Calculated properties

Task: estimate the r²SCAN result for TiSi2 (Strukturbericht C54), (113) twin boundary, Zr on Ti site (most stable site, one solute atom per 0.72 nm², with a the shortest axis and c the longest).
Answer: shortest Zr-Si distance from the solute 2.64 Å, shortest Zr-Ti distance from the solute 3.28 Å, Bader charge of the Zr solute 1.37 e and Voronoi volume of the Zr solute 16.5 Å³